Formula, Case, Theory, Remark, Result
a-ZrO2 on a-Al2O3, O atom (bonded to 2 Al at 1.74 Å and 1 Zr at 2.50 Å; 1.7 Å from the defect's centre; 1.8 Å into the amorphous Al2O3 from the interface) at an O vacancy (charge +2; 3.0 Å into the amorphous Al2O3 from the interface) in a stack, HSE06 ΔSCF, atoms' shifts narrowly missed their lab check; one small model of the interface; includes a wider rearrangement of the stack; includes this model's interface dipole, core-level O 1s binding-energy shift (relative to the mean line inside the amorphous ZrO2 without the defect) 0.88 eV
(101) surface of α-cristobalite SiO2 with a single-silanol density of 4.9 nm⁻², "O atom (in C3H9O4Si; bonded to C and Si; accepting an H bond from O) of the adsorbed product of the step O-SiHMe(OEt)* + O3 → O-SiH(OEt)(OOOMe)* (earlier: SiHMe(OEt)2 binds at O-H and loses OEt as EtOH), coverage 0.61 per nm²", r2SCAN ΔSCF on r2SCAN+rVV10 geometries, not checked against measurements; the product may have lower forms, core-level O 1s binding-energy shift (relative to O bonded to C and Si in gaseous SiHMe(OEt)2) 0.53 eV; initial-state part of the O 1s shift (relative to O bonded to C and Si in gaseous SiHMe(OEt)2) 1.27 eV; final-state (screening) part of the O 1s shift (relative to O bonded to C and Si in gaseous SiHMe(OEt)2) -0.74 eV
a-Al2O3 on a-InGaZn4O7, O atom (bonded to 3 Al at 1.81 to 1.87 Å; 2.6 Å from the defect's centre; 1.5 Å into the amorphous Al2O3 from the interface) at an O vacancy with added F (charge +1; 1.0 Å into the amorphous InGaZn4O7 from the interface) in a stack, PBEsol ΔSCF on HSE06 geometries, atoms' shifts narrowly missed their lab check; one small model of the interface; includes a wider rearrangement of the stack, core-level O 1s binding-energy shift (relative to the mean line inside the amorphous Al2O3 without the defect) 0.77 eV; initial-state part of the O 1s shift (relative to the mean line inside the amorphous Al2O3 without the defect) 0.87 eV; final-state (screening) part of the O 1s shift (relative to the mean line inside the amorphous Al2O3 without the defect) -0.10 eV
amorphous HfO2 surface at a coverage of 6.7 F atoms per nm², "O atom (bonded to C, and to Hf of the surface) of intact adsorbed acetic acid, coverage 0.84 per nm²", r2SCAN ΔSCF on r2SCAN+rVV10 geometries, "not checked against measurements; one small patch, and a learned potential made the glass; the surface is metastable, as it has a lower form; at best metastable, as a reacted form is lower; a bond of the surface opens", core-level O 1s binding-energy shift (relative to O bonded to C in gaseous AcOH) 0.60 eV; initial-state part of the O 1s shift (relative to O bonded to C in gaseous AcOH) 2.03 eV; final-state (screening) part of the O 1s shift (relative to O bonded to C in gaseous AcOH) -1.43 eV
amorphous InGaO_x (In/Ga = 2/1), "O atom (neighbours Ga at 1.84 Å (which has 4 O), Ga at 2.05 Å (5 O), In at 2.21 Å (6 O), In at 2.43 Å (6 O); 2.68 Å from the defect) at an O vacancy (charge 0; the missing O was bonded to 1 In and 2 Ga; nearest metals Ga at 1.5 Å, In at 2.1 Å, Ga at 2.1 Å, In at 3.0 Å and In at 3.5 Å)", HSE06 ΔSCF on r2SCAN geometries, not checked against measurements; a learned potential made the glass, core-level O 1s binding-energy shift (relative to its element's mean in the defect-free film) 0.67 eV
HfO2/nitrided SiO2/Si(001), O atom (bonded to 2 Si at 1.64 to 1.66 Å with an angle of 139°; 2.0 Å from the defect's centre; 0.1 Å into the Si from the Si/SiO2 interface at the channel's lower face) at a Si dangling bond (backed by two Si and one O) with added F (charge 0; 0.2 Å into the amorphous SiO2 from the Si/SiO2 interface at the channel's lower face) in a stack, PBEsol ΔSCF on HSE06 geometries, atoms' shifts narrowly missed their lab check; one small model of the interface, core-level O 1s binding-energy shift (relative to the same atom without the defect) 0.15 eV; initial-state part of the O 1s shift (relative to the same atom without the defect) 0.12 eV; final-state (screening) part of the O 1s shift (relative to the same atom without the defect) 0.03 eV
amorphous HfO2 on amorphous Al2O3, O atom (bonded to 3 Al at 1.77 to 1.92 Å; 4.6 Å from the defect's centre; 2.5 Å into the amorphous Al2O3 from the interface) at an O vacancy (charge +2; 0.1 Å into the amorphous Al2O3 from the interface) in a stack, r2SCAN ΔSCF on HSE06 geometries, atoms' shifts narrowly missed their lab check; one small model of the interface; includes a wider rearrangement of the stack; atoms move off their sites; a lower structure may be missing, core-level O 1s binding-energy shift (relative to the mean line inside the amorphous Al2O3 without the defect) 0.68 eV
amorphous InZnO_x (In/Zn = 1/5), "O atom (neighbours Zn at 1.94 Å (which has 4 O), Zn at 1.95 Å (4 O), Zn at 2.02 Å (4 O), In at 2.23 Å (6 O); 3.99 Å from the defect) at an O vacancy (charge 0; the missing O was bonded to 2 In and 2 Zn; nearest metals In at 1.2 Å, Zn at 2.0 Å, In at 2.5 Å, Zn at 2.7 Å and Zn at 3.6 Å)", r2SCAN ΔSCF, not checked against measurements; a learned potential made the glass, core-level O 1s binding-energy shift (relative to its element's mean in the defect-free film) -0.19 eV